We ran SevenNet-l3i5 (machine-learned potential) on a neutral Ti interstitial in Sn<sub>2</sub>Ti<sub>6</sub>O [Fm-3m] (36-atom simulation cell, with respect to the elemental phases) and found that its formation energy is 3.76 eV.
We ran LDA on a neutral Bi vacancy (4-fold site) in SrMg5Bi4 [P-3m1] (40-atom cell, from the pure elements) (remark: doubtful: it includes the strain energy of another functional's geometry) and found that its formation energy is 2.74 eV.
We ran PBEsol on a neutral As vacancy (site 1 of 4) in Al3As2Sb [P1] (24-atom cell, from the pure elements) and found that its formation energy is 3.51 eV.
When a neutral Au vacancy (site 1 of 3) in Al<sub>3</sub>Au<sub>4</sub>La<sub>2</sub>Si [P-4m2] (30-atom simulation cell, with respect to the elemental phases) is calculated with SevenNet-l3i5 (machine-learned potential), the formation energy is 1.48 eV.
We ran r2SCAN on a neutral Al vacancy (site 1 of 2) in Al<sub>2</sub>Ta [Pnma] (24-atom cell, Ta-rich growth conditions) and found that its formation energy is 1.85 eV.
When a neutral Sb vacancy (site 3 of 4) in Al<sub>2</sub>In<sub>3</sub>AsSb<sub>4</sub> [Imm2] (30-atom simulation cell, with respect to the elemental phases) is calculated with LDA (remark: doubtful: it includes the strain energy of another functional's geometry), the formation energy is 3.82 eV.
When a neutral Al interstitial in La2Ir3CuAl4 [C222] (30-atom cell, from the pure elements) is calculated with PET-OMAD-S (machine-learned potential), the formation energy is 0.69 eV.
When a neutral vanadium-on-Ge antisite in VTi<sub>2</sub>Si<sub>2</sub>Ge [Cmmm] (36-atom simulation cell, with respect to the elemental phases) is calculated with TM (remark: doubtful: it includes the strain energy of another functional's geometry), the formation energy is 0.87 eV.
When a neutral H vacancy (1-fold site) in Rb3MnH5 [I4/mcm] (36-atom cell, from the pure elements) is calculated with HSE06 (remark: not the ground state; doubtful: the run may have ended in a false, metastable or unconverged electronic or spin state), the formation energy is 1.33 eV.
When a neutral Ti interstitial in Ga<sub>3</sub>Ti<sub>10</sub>As<sub>3</sub> [P-62m] (48-atom simulation cell, with respect to the elemental phases) is calculated with PBEsol, the formation energy is 2.42 eV.
When a neutral In vacancy (site 4 of 6) in In6AlP2As5 [Cm] (42-atom cell, from the pure elements) is calculated with r2SCAN, the formation energy is 4.52 eV.
When a neutral S vacancy (next to 3 W) in WTaS<sub>4</sub> [P-6m2] (24-atom simulation cell, with respect to the elemental phases) is calculated with optB88-vdW, the formation energy is 4.12 eV.
We ran HSE06 on a neutral P interstitial in RuMnLaP<sub>2</sub> [I-4m2] (25-atom simulation cell, with respect to the elemental phases) (remark: doubtful: it includes the strain energy of another functional's geometry) and found that its formation energy is 1.54 eV.
We ran r2SCAN on a neutral Ba-on-Sr antisite in AlZnSrBa [R3m] (28-atom simulation cell, with respect to the elemental phases) and found that its formation energy is 0.05 eV.
We ran PET-OMAD-S (machine-learned potential) on a neutral Au-on-Zr antisite in A15 AuZr<sub>3</sub> (32-atom cell, Zr-rich growth conditions) and found that its formation energy is 1.75 eV.
We ran r2SCAN on a neutral As vacancy (site 2 of 2) in Sn<sub>4</sub>As<sub>3</sub>S [Cmmm] (32-atom simulation cell, with respect to the elemental phases) and found that its formation energy is 0.70 eV.
We ran r2SCAN on neutral O at an interstitial site in Pt<sub>3</sub>Cr [I4/mmm] (32-atom cell, Cr-rich growth conditions) (remark: doubtful: it includes the strain energy of another functional's geometry) and found that its formation energy is 1.74 eV.
We ran PBEsol on a neutral C vacancy (site 3 of 3) in WVNb<sub>2</sub>C<sub>3</sub> [R3m] (28-atom simulation cell, with respect to the elemental phases) and found that its formation energy is 2.63 eV.
When a neutral Ag vacancy (next to 2 Ag, 5 Al and 5 Zn) in Al<sub>4</sub>Zn<sub>4</sub>Ag<sub>3</sub> [P-1] (33-atom simulation cell, with respect to the elemental phases) is calculated with r2SCAN+rVV10, the formation energy is 0.61 eV.
We ran r2SCAN+SOC on a neutral Ru vacancy in WRuGe2 [Fm-3m] (32-atom cell, from the pure elements) and found that its formation energy is 1.18 eV.
We ran r2SCAN+SOC on a neutral B vacancy in In<sub>3</sub>BN<sub>4</sub> [P-43m] (64-atom simulation cell, with respect to the elemental phases) (remark: doubtful: it includes the strain energy of another functional's geometry) and found that its formation energy is 6.27 eV.
When a neutral Cu-on-Au antisite (site 5 of 5) in Au12Cu3Zn [P4/mmm] (32-atom cell, from the pure elements) is calculated with r2SCAN, the formation energy is 0.02 eV.
We ran HSE06 on a neutral Cu-on-Cr antisite in CrCuO<sub>2</sub> [C2/m] (32-atom simulation cell, with respect to the elemental phases) (remark: doubtful: it includes the strain energy of another functional's geometry) and found that its formation energy is 5.31 eV.
We ran PBEsol on a neutral In vacancy in In<sub>2</sub>Zr<sub>9</sub>Mg [P4/mmm] (24-atom simulation cell, with respect to the elemental phases) and found that its formation energy is 3.90 eV.
We ran PBEsol on a neutral N vacancy in Y<sub>2</sub>NCl<sub>3</sub> [Pbcn] (24-atom simulation cell, with respect to the elemental phases) and found that its formation energy is 4.73 eV.
When a neutral S vacancy (next to 1 Ag and 3 Ti) in Ag<sub>3</sub>Ti<sub>3</sub>S<sub>8</sub> [R-3m] (28-atom simulation cell, with respect to the elemental phases) is calculated with r2SCAN, the formation energy is 2.86 eV.
When a neutral Se vacancy (next to 1 Hg and 3 Zn) in ZnHgSe<sub>2</sub> [Pmn2<sub>1</sub>] (32-atom simulation cell, with respect to the elemental phases) is calculated with HSE06, the formation energy is 2.22 eV.
We ran r2SCAN+SOC on a neutral Ti vacancy in TiNb2As [P1] (32-atom cell, from the pure elements) (remark: doubtful: it includes the strain energy of another functional's geometry) and found that its formation energy is 2.67 eV.
We ran HSE06 on a neutral S-on-Mo antisite in Sn2WMo2S10 [P1] (30-atom cell, from the pure elements) (remark: doubtful: it includes the strain energy of another functional's geometry) and found that its formation energy is 5.66 eV.
We ran PET-OMat-S (machine-learned potential) on a neutral As-on-N antisite (next to 3 Ga and 1 In) in InGa3N2As2 [Pm] (32-atom cell, from the pure elements) and found that its formation energy is -0.95 eV.
We ran r2SCAN+rVV10 on a neutral Sc-on-In antisite in ScIn [P4/mmm] (32-atom cell, Sc-rich) and found that its formation energy is -0.07 eV.
When a neutral Rh vacancy in In<sub>2</sub>PtRhBa [P4/nmm] (30-atom simulation cell, with respect to the elemental phases) is calculated with LDA (remark: doubtful: it includes the strain energy of another functional's geometry), the formation energy is 0.60 eV.